[r²SCAN] Ca₃Dy₂O₆ (C2/m, monoclinic), (101̄) surface plane (remark: 4f levels left out): VBM depth below vacuum = 4.6 eV
[r²SCAN] Sc₂Pt (Pnma, orthorhombic), (112) surface plane: E_surf = 1.4 J/m²
[DD-r2SCANH with spin-orbit coupling] scheelite-type PbWO4 (I41/a): calculated E_g = 4.9 eV [experimental value: band gap 3.9 eV (scheelite)]
[r²SCAN] Cu7Se4 (P-43m): E_f = -0.1 eV atom⁻¹
[r²SCAN] Ba6Lu3Cu4InO10Se4 (Cm): magnetization M = 0.0 μB per atom
[HSE06] PbZn₅S₆ (C2/m, monoclinic): calculated E_g = 2.6 eV
[r²SCAN] Zr₄W₃Mo₃Re₂ (P6̄m2, hexagonal), (101̄1) surface plane: E_surf = 3.1 J/m²
[r²SCAN] Hf13Mo3N16 (P3m1), neutral N vacancy, N-rich: E_f = 1.1 eV
[r2SCANh] TlCuZn₁₄S₁₆ (P4̄m2, tetragonal): calculated E_g = 1.3 eV
[r2SCAN+D4] BN (P6̄2c, hexagonal): sliding energy barrier = 0.02 meV/Å^2, energy barrier for interlayer sliding at the more resistant gap if two exist = 0.02 meV/Å^2
[r²SCAN] Li₁₂Mg₃Hf₂Zr₇N₁₈ (Cm, monoclinic): bulk modulus = 149 GPa
[the study of doping limits (r2SCAN, against HSE06's band edges)] Cs₂In₂SiSe₆ (I4/mcm, tetragonal): p-type doping limit above the VBM = 0.86 eV, E_CBM − E_pin for n-type doping = 0.93 eV, max(n-type doping limit below CBM, p-type doping limit above VBM) = 0.93 eV